Computed values

cubic PtRh7 (Fm-3m), Zn_Pt center, 1 in every 4 substituted by DFT (r2SCAN) -> substitution energy -0.36 eV
orthorhombic WNb2TaP4 (Pmm2), Ti_Nb center (site 2 of 2), 1 in every 8 substituted by PET-OMAD-S (machine-learned potential) -> substitution energy -0.42 eV
chalcopyrite ZnSnAs2 (I-42d), Pb substituting for Zn, 1 in 8 by DFT (PBEsol) (remark: doubtful) -> substitution energy 1.68 eV
tetragonal PbTe3 (P4/nmm), Se_Te center (next to 6 Te), 1 in every 24 substituted by r2SCAN+rVV10+SOC (remark: doubtful: it includes the strain energy of another functional's geometry) -> substitution energy 0.09 eV
cubic ordered Mg0.75Cd0.25S (P-43m), Se_S center, 1 in every 16 substituted by SOGGA11 -> substitution energy 0.14 eV
stannite ZnCu2GeTe4, Nb_Cu center, 1 in every 8 substituted by r2SCAN+D3(BJ)-ATM -> substitution energy 1.48 eV
trigonal PtSn2Zr2S10 (P-3m1), Sc_Zr center, 1 in every 6 substituted by rVV10 -> substitution energy 0.30 eV
rocksaline MoMgN2, Cr_Mg center, 1 in every 8 substituted by DFT (PBEsol) -> substitution energy 2.56 eV